Simulation summary

orthorhombic In₅Ir₂Ca (space group Immm) by DFT (r2SCAN) → n(Ir 5d) per atom summed over filled states 8.2, occupied Ir 5d band centre relative to EF -2.32 eV, n(In 5s) per atom summed over filled states 1.1, occupied In 5s band centre relative to EF -5.78 eV, n(In 5p) per atom summed over filled states 2.1, occupied In 5p band centre relative to EF -3.41 eV
trigonal Pd₄Mg₂Sc₃ (space group P3̄m1) by DFT (r2SCAN) → n(Sc 3d) per atom summed over filled states 1.8, occupied Sc 3d band centre relative to EF -2.07 eV, n(Pd 4d) per atom summed over filled states 9.4, occupied Pd 4d band centre relative to EF -3.49 eV